Calculations on trigonal YSc2N3 (P-3m1) with rSCAN yield an average electron effective mass of 0.22 m_0.
Calculations on ZnPtF6 (R-3) (-1% uniaxial strain along [11-20]) with DFT (PBEsol) (remark: doubtful) yield an average electron effective mass of 2.78 m_0.
Calculations on cubic perovskite BaZrO3 with revPBE yield an average electron effective mass of 0.51 m_0.
Calculations on trigonal ZrSi4C5 (P3m1) with DFT (PBE) yield an average electron effective mass of 0.68 m_0.
With mBJ, we obtain for AgInSSe (Cc) (on the lattice of AgGaSSe) an average electron effective mass of 0.21 m_0.
With PBE+D3(BJ), we obtain for monoclinic Ga3SeS2 (C2/m) an average electron effective mass of 0.16 m_0.
Calculations on monoclinic ordered Mg0.5Zn0.5Cl2 (P2/m) with PBE+D3(BJ) yield an average electron effective mass of 0.44 m_0.
With DFT (LDA), we obtain for Pb2ZnSSe2 (Cm) (remark: doubtful) an average electron effective mass of 0.30 m_0.
With DFT (LDA), we obtain for trigonal SnPt2S3Se3 (P3m1) an average electron effective mass of 0.45 m_0.
Calculations on GeSi2O6 (C222) with GLLB-SC yield an average electron effective mass of 0.60 m_0.
Calculations on tetragonal ordered Ba0.5Ca0.5HfO3 (P4/mmm) (cell parameters taken from BaPbHf2O6) with MS2 yield an average electron effective mass of 0.48 m_0.
Calculations on orthorhombic TaNbO5 (Pmm2) (+1% strain along [001], no Poisson relaxation) with DFT (PBE) yield an average electron effective mass of 0.63 m_0.